{"formula": "PtAg₆Au₅", "sg": "Immm, No. 71", "xc": "r2SCAN meta-GGA", "free-carrier plasma frequency [eV]": 6.94, "Fermi velocity vF (rms) [×10⁵ m/s]": 11.6, "electrical resistivity times electron MFP [×10⁻¹⁶ Ω m²]": 12.4, "minimum plasma frequency [eV]": 6.69, "maximum plasma frequency [eV]": 7.38, "ρλ along the most favorable axis [×10⁻¹⁶ Ω m²]": 11.3}
{"formula": "LiBaLaBr6", "sg": "P-31c", "xc": "r2SCAN+rVV10", "bromine electric field gradient (Vzz) [×10²¹ V/m²]": -6.30, "EFG asymmetry parameter η at the Br site": 0.78, "absolute value of eQV_zz/h at the bromine nucleus [MHz]": 47.0, "highest Br NQR frequency [MHz]": 25.8}
{"formula": "La₂MgRu", "sg": "Cmcm, No. 63", "xc": "r2SCAN+rVV10", "λ_dip (reflectance) [nm]": 390, "reflectivity at the bottom of the spectral dip [%]": 47}
{"formula": "Ra₂Ag₅AmS₆", "sg": "C2/m, No. 12", "xc": "r2SCAN meta-GGA", "magnetic moment per atom [μ_B/atom]": 0.43}